DFT results

KPb2UBr8 [P2/m] by r²SCAN+U shifted to the HSE06 gap -> refractive index at 43° from [001] at a wavelength of 589 nm 2.01, b-axis refractive index at 589 nm 2.07, index of refraction at 589 nm along a principal axis tilted 44° from a 2.09
Ca2BiAlO6 [P21/c] by r²SCAN shifted to the HSE06 gap -> refractive index at 7° from [001] at a wavelength of 589 nm 2.12, b-axis refractive index at 589 nm 2.13, refractive index at 589 nm nearly normal to the bc plane 2.13
Rb2Li2P2S6 [C2/m] by r²SCAN+rVV10 shifted to the HSE06 gap -> refractive index at 36° from [001] at a wavelength of 589 nm 2.01, index of refraction at 589 nm along a principal axis tilted 46° from a 2.06, b-axis refractive index at 589 nm 2.13
CsRbGeSe3 [C2/m] by r²SCAN+rVV10 shifted to the HSE06 gap -> b-axis refractive index at 589 nm 2.09, index of refraction at 589 nm along a principal axis tilted 10° from a 2.22, principal refractive index at 589 nm (axis nearly normal to the ab plane) 2.25
LaAgF4 [P4/mmm] by r²SCAN shifted to the HSE06 gap -> refractive index for 589 nm light polarised normal to the c axis 1.61, refractive index along the c axis at 589 nm 1.60
CsTl2PbBr5 [Immm] by r²SCAN shifted to the HSE06 gap with spin–orbit coupling -> index of refraction for a-polarized light (589 nm) 2.38, b-axis refractive index at 589 nm 2.25, refractive index along the c axis at 589 nm 2.39
Rb3Ac3ZrO8 [R-3m] by r²SCAN shifted to the HSE06 gap -> refractive index for 589 nm light polarised normal to the c axis 1.89, refractive index along the c axis at 589 nm 1.78
NiSb3(PO4)6 [R3] by r²SCAN+U shifted to the HSE06 gap -> refractive index for 589 nm light polarised normal to the c axis 1.78, refractive index along the c axis at 589 nm 1.74
Fr3Mn2Br7 [I4/mmm] by r²SCAN+U+rVV10 shifted to the HSE06 gap -> refractive index for 589 nm light polarised normal to the c axis 1.89, refractive index along the c axis at 589 nm 1.88
ZnPt(NH3)4(C2O4)2·4H2O [Immm] by r²SCAN shifted to the HSE06 gap with spin–orbit coupling -> index of refraction for a-polarized light (589 nm) 1.53, b-axis refractive index at 589 nm 1.58, refractive index along the c axis at 589 nm 1.70
AcSc(BO3)2 [R-3] by r²SCAN shifted to the HSE06 gap -> refractive index for 589 nm light polarised normal to the c axis 1.82, refractive index along the c axis at 589 nm 1.76
Li2LaPuO2Se2 [P4mm] by r²SCAN shifted to the HSE06 gap -> refractive index for 589 nm light polarised normal to the c axis 2.30, refractive index along the c axis at 589 nm 2.19